Calculated properties

With HSE, we obtain for HfNa₃S₈Y₃ in R-3m, #166 a computed bandgap of 2.9 eV.
With r²SCAN, we obtain for LiS₄ScTe in Imma, #74 a computed bandgap of 0.9 eV.